Simulation summary

formula  space group  theory  unscreened plasma energy of free electrons [eV]  least unscreened plasma energy over polarisations [eV]  lowest plasmon [eV]  plasmonic quality −ε1/ε2 at 633 nm  sunlight absorbed by an opaque piece [%]  daylight through a 10 nm film [%]
In6PdSr  P4/mmm, no. 123  r2SCAN  5.45  4.20  11.10  0.38  34  19